TiPt2S2Se4 in P-3m1, neutral missing Ti atom, 36-atom cell; HSE06+D3(BJ) (remark: doubtful: the average over energy may be far from the value at the Fermi level itself, and can even change the other way); density of states within about 0.4 eV of the Fermi level 0.294 states/eV per atom
CaCo4As2(100) surface in P42/mnm, 14.4 Å film; PBEsol; magnetic moment 0.28 μB/atom
TaCu(101) surface in P4/nmm, 10.4 Å film; AM05; work function 4.17 eV
Zr3TaS8 in R-3m, nanosheet, 1 layer; rVV10; cleavage energy 0.37 J/m2
Na3Sr2CaSb2Bi(010) surface in Amm2, 13.9 Å film; PBEsol; ionization potential 2.70 eV
SrLaNiO4 in I4mm; HSE12; calculated band gap 0.00 eV
galena (lead sulphide) in Fm-3m, Ag replacing Pb, 1 in 16; HSE06; calculated widest gap near the Fermi level 0.625 eV; calculated gap between filled and empty levels 0.000 eV [observed: undoped PbS (Fm-3m): band gap 0.41 eV (bulk)]
Sr2PdGa10(101) surface in I4/mmm, 8.6 Å film; r2SCAN; density of states within about 0.2 eV of the Fermi level 0.390 states/eV per atom
RhNi2Pt2 in C2/m; r2SCAN; formation energy -0.07 eV/atom
cesium auride oxide (Cs3AuO) in P63/mmc, neutral missing Cs atom, 30-atom cell, from the pure elements; PBEsol; formation energy 2.29 eV
NaLi2CrO4(100) surface in I-42m, 7.5 Å film; PBEsol; calculated band gap 0.00 eV
CoNi4 in R-3m; r2SCAN; density of states within about 0.2 eV of the Fermi level 1.125 states/eV per atom; spin polarisation near the Fermi level -75.48 %; largest spin moment on one atom 1.956 μB